Calculated properties

| Compound | Symmetry | Method | Remark | Enthalpy of formation [eV per atom] |
|---|---|---|---|---|
| Co$_{4}$CuNi$_{2}$Pt | P4mm, tetragonal | vdW-DF-cx | doubtful: it includes the strain energy of another functional's geometry | 0.08 |
| Bi$_{2}$S$_{7}$Sr$_{2}$ | Imma, orthorhombic | MS0 | doubtful: it includes the strain energy of another functional's geometry | -0.75 |
| ScHI2 | R3m | DFT-PBEsol | doubtful: it includes the strain energy of another functional's geometry | -1.45 |
| SnW3S7Te | P3m1 | HSE06+D3(BJ) | doubtful: it includes the strain energy of another functional's geometry | -0.59 |
| As$_{3}$CsMg$_{2}$Zn$_{2}$ | Pmmm, orthorhombic | r²SCAN+D3(BJ) | doubtful: it includes the strain energy of another functional's geometry | -0.63 |
| Ga$_{2}$In$_{2}$S$_{3}$Te | Pm, monoclinic | DFT (LDA) | doubtful: it relaxed to a cell whose proportions differ from the given one's by over 8% | -0.53 |
| Al$_{2}$Hf$_{2}$Ir$_{2}$MnNi | P$\bar{4}$m2, tetragonal | RPA@r²SCAN | doubtful: it includes the strain energy of another functional's geometry | -0.78 |
| CuO$_{7}$Y$_{4}$ | C2/m, monoclinic | DFT-r2SCAN | - | -3.30 |
| OPbSc$_{3}$ | Pm$\bar{3}$m, cubic | DFT-r2SCAN | - | -1.52 |
| AgBiCa$_{2}$Se$_{4}$ | P2/m, monoclinic | optPBE-vdW | - | -1.13 |
| CaCuP | Amm2, orthorhombic | DFT-PBEsol | doubtful: it relaxed to a cell whose proportions differ from the given one's by over 8% | -0.88 |
| CoFe$_{5}$Mn$_{2}$ | P3m1, trigonal | DFT-r2SCAN | doubtful: a missing or small moment may come from starting with too little spin, or none | 0.57 |